First-principles data

We ran HSE06 hybrid DFT on cubic Ag1 Mg1 Ni1 Sc1 (F-43m) (remark: without LO-TO splitting) and found that its highest Γ-point phonon frequency is 262 cm⁻¹. In experiments on unstrained BeO (bromellite, P63mc), the highest zone-centre phonon is 1097 cm⁻¹ (Raman). We ran r2SCAN meta-GGA on wurtzite BeO (biaxially strained by -2% in the (10-10) plane) (remark: without LO-TO splitting) and found that its highest Γ-point phonon frequency is 918 cm⁻¹. When PtN2O2 (R-3m) (at 2 GPa) is calculated with SevenNet-l3i5+D3(BJ) (machine-learned potential) (remark: without LO-TO splitting), the highest Γ-point phonon frequency is 2447 cm⁻¹. When MgTi2Mo (P4/mmm) is calculated with DFT (PBEsol) (remark: without LO-TO splitting), the highest Γ-point phonon frequency is 290 cm⁻¹. When hexagonal Cu1 Sn1 Zr1 (P-6m2) is calculated with DFT (PBEsol) (remark: without LO-TO splitting), the highest Γ-point phonon frequency is 224 cm⁻¹. When trigonal As1 Ga4 P2 Sb1 (P3m1) is calculated with DFT (PBEsol) (remark: without LO-TO splitting), the highest Γ-point phonon frequency is 357 cm⁻¹. When TiCoNiAl (F-43m) is calculated with EAM (force field) (remark: without LO-TO splitting), the highest Γ-point phonon frequency is 265 cm⁻¹. We ran DFT (PBEsol) on cubic Al2 O4 Sr1 (Fd-3m) (remark: without LO-TO splitting) and found that its highest Γ-point phonon frequency is 751 cm⁻¹. We ran DFT (PBEsol) on CsCl-type CoAl (biaxially strained by +3% in the (111) plane, cell otherwise fixed) (remark: without LO-TO splitting) and found that its highest Γ-point phonon frequency is 333 cm⁻¹. We ran PET-OMAD-S (machine-learned potential) on rhombohedral Mg2 S3 Te2 Zn3 (R3m) (remark: without LO-TO splitting) and found that its highest Γ-point phonon frequency is 380 cm⁻¹. When hexagonal Au1 Ti1 Zn4 (P6/mmm) is calculated with DFT (PBEsol) (remark: without LO-TO splitting), the highest Γ-point phonon frequency is 242 cm⁻¹. When trigonal Pd2 Tl3 (P-3m1) (biaxially strained by -0.8% in the (10-10) plane) is calculated with DFT (PBEsol) (remark: without LO-TO splitting), the highest Γ-point phonon frequency is 159 cm⁻¹. We ran r2SCAN meta-GGA on monoclinic C4 Ca1 N4 S4 Sr1 (C2) (remark: without LO-TO splitting) and found that its highest Γ-point phonon frequency is 2096 cm⁻¹. When tetragonal Mg2 Se1 Te3 Zn2 (P-4m2) is calculated with DFT (PBEsol) (remark: without LO-TO splitting), the highest Γ-point phonon frequency is 309 cm⁻¹. When TiSnS3Se (Pm) is calculated with HSE06+D3(BJ) (remark: without LO-TO splitting), the highest Γ-point phonon frequency is 372 cm⁻¹. When orthorhombic Au1 Nb1 Pd1 (Cmme) is calculated with r2SCAN meta-GGA (remark: without LO-TO splitting), the highest Γ-point phonon frequency is 246 cm⁻¹. We ran r2SCAN meta-GGA on BiSbV2O8 (P2) (+4.5% biaxial strain in the (100) plane, other dimensions held) (remark: without LO-TO splitting) and found that its highest Γ-point phonon frequency is 903 cm⁻¹. When Heusler ScCo2Sn (at a pressure of 5 GPa) is calculated with HSE06 hybrid DFT (remark: doubtful; without LO-TO splitting), the highest Γ-point phonon frequency is 276 cm⁻¹. We ran DFT (PBEsol) on tetragonal Al1 Pd1 Rh1 Zn1 (P4mm) ([110] axis strained uniaxially by +1.5%) (remark: without LO-TO splitting) and found that its highest Γ-point phonon frequency is 328 cm⁻¹. When Nb1 O4 Y1 (M fergusonite (monoclinic), C2/c) is measured, the highest zone-centre phonon is 815 cm⁻¹ (powder, Raman-active modes only, Raman spectroscopy). When cubic Nb1 O4 Y1 (F-43m) is calculated with SevenNet-0 (machine-learned potential) (remark: without LO-TO splitting), the highest Γ-point phonon frequency is 925 cm⁻¹. We ran HSE06+D3 on rhombohedral F (R-3m) (remark: without LO-TO splitting) and found that its highest Γ-point phonon frequency is 1101 cm⁻¹. When cubic Co1 Mn3 (Pm-3m) is calculated with MEAM (force field) (remark: without LO-TO splitting), the highest Γ-point phonon frequency is 216 cm⁻¹. When CrPd4 (I4/m) is calculated with HSE06 hybrid DFT (remark: not the ground state; without LO-TO splitting), the highest Γ-point phonon frequency is 196 cm⁻¹. We ran SevenNet-0 (machine-learned potential) on Pb3MgSe2Te2 (R3m) (+2% biaxial strain in the (10-10) plane) (remark: without LO-TO splitting) and found that its highest Γ-point phonon frequency is 203 cm⁻¹.